Calculated properties

## AgCuAl (P3m1), [1-100]–[11-20] shear strain: +4.5%
LDA results
calculated bandgap energy: 0.00 eV

## HfZrGe2O8 (Pmm2), using the HfZrTi2O8 cell parameters
PBE results
calculated bandgap energy: 0.99 eV

## B3P2As (P3m1)
PBE0@PBE results
calculated bandgap energy: 2.42 eV

## As2AlB3N6 (P3m1), at 1 GPa
r2SCAN+D4 results
calculated bandgap energy: 0.00 eV

## Ga6AlN7 (C2/m), under biaxial strain of +1% in the (100) plane, other dimensions fixed
HSE06@PBE results
calculated bandgap energy: 1.65 eV

## ordered Si0.5Ge0.5 (Pmma)
HSE06 results
calculated bandgap energy: 0.94 eV
experiment: Si0.5Ge0.5 (alloy, amorphous): optical gap 1.43 eV (film, hydrogenated a-Si,Ge:H, about 50 at.% Ge, magnetron sputtered, Tauc plot)

## Se (P3121), +3.6% shear strain between [0001] and [11-20]
LDA results
calculated bandgap energy: 0.26 eV
experiment: unstrained Se (grey (trigonal), P3121): band gap 1.8 eV

## Ta2MoSi6 (Immm)
LAK results
calculated bandgap energy: 0.00 eV